formula; symmetry; system; method; remark; result
amorphous 2:1:3 indium-gallium-zinc oxide; -; "O atom (bonded to 2 In and 2 Zn; 3.86 Å from the defect) at interstitial H (charge -1; as a hydroxyl; nearest metals Zn at 2.4 Å, Ga at 2.4 Å, Zn at 2.4 Å, Zn at 2.7 Å and Ga at 3.1 Å)"; DFT (r2SCAN); "not checked against measurements; a learned potential made the glass; it may ionize in a larger cell; metals trap two of the electrons, and in HSE06 such forms are almost never as stable as charge +1; without the cell's charged background, about 0.2 eV higher per unit of positive charge; with the core hole its sign may differ"; "initial-state O 1s core-level binding energy shift relative to the O average in the defect-free film -0.28 eV; initial-state oxygen 1s core-electron binding energy minus that of the same atom without the defect 0.06 eV"
adsorbate-free Cu (100) facet; -; "F atom (bonded to C; one of 6 alike) of intact adsorbed hexafluoroacetylacetone (enol), adsorbed at an areal density of 0.99/nm²"; RPBE ΔSCF on r²SCAN+rVV10 geometries; its lab check passed, but had no case like this; F 1s core-level binding energy (CLBE, Fermi-level reference, aligned to one measured peak) 687.19 eV
a-InZnO (In:Zn = 1:3); -; "Zn atom (bonded to 4 O; 3.63 Å from the defect) at an O vacancy (charge +2; the missing O was bonded to 1 In and 2 Zn; nearest metals Zn at 2.2 Å, In at 2.2 Å, Zn at 2.2 Å, Zn at 2.5 Å and Zn at 2.8 Å)"; DFT (r2SCAN); "such values missed their lab check; a learned potential made the glass; the sign means little, as η is near 1"; "⁶⁷Zn quadrupole coupling C_Q (eQV_zz/h) 16.0 MHz; electric field gradient asymmetry parameter 0.99"
Na/Nb co-doped BaTiO₃ perovskite (2 Na replacing Ba and 2 Nb replacing Ti per 8 f.u.); -; SG Cm, 1 SQS, stress = 0, pseudocubic a ≤ b ≤ c; r²SCAN+rVV10; "not checked against measurements; includes local shifts around the defects"; "avg. Ti polar shift ∥ a 0.067 Å; avg. Ti polar shift ∥ b 0.067 Å; mean Ti polar displacement ⟨u_c⟩ 0.165 Å"
(0001) surface of β-Si₃N₄ covered with NH₂ (6.0 nm⁻²) and NH (6.0 nm⁻²); -; reaction N-H* + Al2Me6 → N-Al2Me5* + CH4 (first ligand exchange), periodic cell with a 1.50 nm² cross section; transition-state theory on HSE06-D3(BJ)//r²SCAN+rVV10; "r2SCAN+rVV10 missed its lab check on barriers; a lower path may exist"; "decadic logarithm of the unimolecular rate constant (s⁻¹) for reaction of the adsorbed complex at 100 °C -5.1; decadic logarithm of the unimolecular rate constant (s⁻¹) for reaction of the adsorbed complex at 200 °C -1.3; decadic logarithm of the unimolecular rate constant (s⁻¹) for reaction of the adsorbed complex at 300 °C 1.3; decadic logarithm of the unimolecular rate constant (s⁻¹) for reaction of the adsorbed complex at 400 °C 3.0"
polar orthorhombic (Pca21) Hf0.5Zr0.5O2 with Ca on 6.25% of the cation sites and compensating vacancies on 3.12% of the O sites; -; (001) film at 0% biaxial strain, one quasi-random Hf15Zr15Ca2O62 cell, uniform polarization reversal with oxygen crossing the cation planes, through Pbcm; DFT (r2SCAN); "the same calculation in r2SCAN+rVV10 missed its lab check; real films switch at far lower fields"; "forward intrinsic coercive field (maximum-slope estimate from the switching path) 18.7 MV/cm; E_c (intrinsic, max. path slope, backward) 18.8 MV/cm"
a-GaZnO (Ga:Zn = 1:1); -; "Ga atom (bonded to 4 O; 3.13 Å from the defect) at an O vacancy holding two H (charge +2; as one H on metal and a hydroxyl; the missing O was bonded to 2 Ga and 1 Zn; nearest metals Zn at 1.7 Å, Ga at 1.8 Å, Ga at 3.0 Å, Ga at 3.1 Å and Ga at 3.6 Å)"; LAK on r²SCAN geometries; "such values missed their lab check; a learned potential made the glass; includes a lasting rearrangement of the glass"; C_Q (e²qQ/h) of ⁷¹Ga -22.6 MHz
bare InAs(110); -; "band of the rock of CH3 bonded to Si (mixed with the antisymmetric Si-C stretch of CH3 bonded to Si; the 3rd highest in wavenumber of 3 such; 2 modes per cell) at the reacting site after the step SiMe3(NMe2) → SiMe3* + NMe2*, 1.6 nm² cell"; DFT-PBEsol; the product may have lower forms; ω_harm (intensity-weighted mean) 673 cm⁻¹
vacancy-compensated, anion-doped Pca2₁ HfO₂ with N on 3.12% of anion sites and 1.56% of O sites empty; -; epitaxially constrained to the polar phase's 0% biaxially strained (111) plane, in its own most stable orientation, Hf₃₂O₆₁N₂ cell; DFT-PBEsol; not checked against measurements; "pseudocubic lattice parameter, shortest axis 5.019 Å; second-longest pseudocubic lattice parameter 5.058 Å; max(a_pc, b_pc, c_pc) 5.235 Å"
O-site F dopant in a-InGaZnO₄; -; O position, pre-defect bond distances (Å): 1.90 (Ga), 2.13 (Zn), 2.18 (In), 2.25 (In); DD-PBE0; "a learned potential made the glass; not checked against measurements; one site in one model"; Fermi level, counted upwards from the conduction band minimum, at which the ion takes two electrons and parts into a neutral O vacancy and a distant ion (charge +1) 0.25 eV
3C-SiC; F4̄3m, No. 216; lithium replacing carbon, charge state +1, 2 unpaired electrons, off-site Li resembling a vacancy-interstitial pair, free-carrier scattering neglected, defect concentration 1 × 10²⁰ cm⁻³; HSE06 (partly with r²SCAN force constants) + T-matrix and Boltzmann transport; "the same calculation in r2SCAN missed its lab check on dopants that give free carriers; the defect's scattering is probably a little low; leaves out scattering by the defect's spin or reorientation; may not be converged in the phonon mesh; from a small supercell, whose images affect the defect strongly; rough, as a distortion around the defect is nearly unstable"; "κ_ph at T = 200 K 91.4 W m-1 K-1; κ_ph at T = 400 K 83.1 W m-1 K-1; κ_ph at T = 600 K 70.0 W m-1 K-1"
adsorbate-free Ta (110) facet; -; "Si atom (in C3H9Si; bonded to 3 C, and to 3 Ta of the surface) of the adsorbed product of the step SiHMe3 → SiMe3* + H*, adsorbed at an areal density of 0.81/nm²"; r²SCAN+rVV10; the product may have lower forms; "length of the shortest silicon–carbon bond 1.89 Å; longest Si–C bond length 1.93 Å; shortest Si(adsorbate)–Ta(surface) bond length 2.75 Å; d_max(Si–Ta_surf) 2.78 Å; perpendicular height above the outermost heavy atom of the adsorbate-free substrate 2.3 Å"
clean NiAl(110); -; "C atom (bonded to H and 2 C; one of 5 alike) of intact adsorbed phenol, adsorbed at an areal density of 1.08/nm²"; r²SCAN+rVV10; -; "C–H bond length 1.08 Å; bond distance R(C–C) 1.39 Å; perpendicular height above the outermost heavy atom of the adsorbate-free substrate 3.7 Å"
the aqueous oxidation of the Ge-Ge bond of GeH2(GeH3)-GeH3 (a cluster model of germanium) by HO2⁻; -; 6 further explicit waters, etchant at 1 mol/L, one-step oxidation; ωB97M-V/C-PCM//B3LYP-D4; "this method missed its lab check; the change with temperature is unreliable; probably too high, as this functional overestimates saddles with a long O-O bond; ωB97M-V's barriers for Ge and SiGe are far above those from measured etch rates"; base-10 logarithm of the per-bond Eyring rate in s⁻¹ at 80 °C and an etchant concentration of 1 mol L⁻¹ -6.6
amorphous HfO2 on amorphous InGaZn4O7; -; "Ga atom (bonded to 3 O at 1.81 to 2.21 Å and 1 N at 1.83 Å; bonded to the added N; 0.2 Å into the amorphous InGaZn4O7 from the interface) at an O vacancy with 2 N in place of 2 O beside it (charge +6; 1.3 Å into the amorphous InGaZn4O7 from the interface) in a stack"; PBEsol ΔSCF on HSE06 geometries; "atoms' shifts narrowly missed their lab check; one small model of the interface; includes a wider rearrangement of the stack; an unsure alignment; atoms move off their sites; the defect has rebonded away from its first site"; "Ga 2p core-level shift relative to the same atom in the defect-free structure 0.77 eV; Ga 2p core-level shift in the initial-state approximation, with respect to the same atom in the absence of the defect 1.25 eV; final-state component of the Ga 2p CLS vs. the same atom in the defect-free cell -0.48 eV"
a shorted capacitor of tetragonal (P4mm) BaTiO3 (001) on SrO-ended SrRuO3(001) and under TiN(001); -; 17 cation planes thick, ending in TiO2, cubic perovskite SrRuO3 and rock-salt TiN strained to fit the film, abrupt single-domain model, polarized away from the top interface; r²SCAN+rVV10; "the same calculation in HSE06 missed its lab check; the top electrode is strained by up to 6.1%; sensitive to the k-mesh; sensitive to spin; a band edge is near the Fermi level in r2SCAN+rVV10, so carriers may spill into the film; electrons in the film probably pin an interface's barrier"; "conduction-band offset from the electrode Fermi level (P away from the interface) 0.06 eV; n-type SBH (polarization into the interface) 0.10 eV; hole Schottky barrier height with polarization pointing away from the interface 2.17 eV; hole injection barrier at the electrode to which the polarization points 2.13 eV"